| crystal | space group | functional | result |
|---|---|---|---|
| BaBAsO5 | P3_121 | HSE06 | theoretical least direct gap 5.82 eV; theoretical band gap with spin-orbit coupling 5.82 eV |
| ScYSe3 | R3c | HSE06 | theoretical least direct gap 2.51 eV; theoretical band gap with spin-orbit coupling 2.28 eV; theoretical least direct gap with spin-orbit coupling 2.39 eV |
| Ru2Cr2Ba6Na2O17 | P6_3/mmc | HSE06 | theoretical least direct gap 2.32 eV |
| AuCs3Ge4 | Pmmn | HSE06 | theoretical least direct gap 1.45 eV; theoretical band gap with spin-orbit coupling 1.24 eV; theoretical least direct gap with spin-orbit coupling 1.35 eV |
| V2Ba2O5 | P4/mmm | HSE06 | theoretical least direct gap 0.23 eV |
| MnAgTlBr4 | P2_1/m | HSE06 | theoretical least direct gap 3.94 eV; theoretical band gap with spin-orbit coupling 3.74 eV |
| CoY2O5 | Pnma | HSE06 | theoretical least direct gap 0.43 eV |
| InNaCs2At6 | Fm-3m | r2SCAN+rVV10 | theoretical least direct gap 0.38 eV; theoretical band gap with spin-orbit coupling 0.00 eV |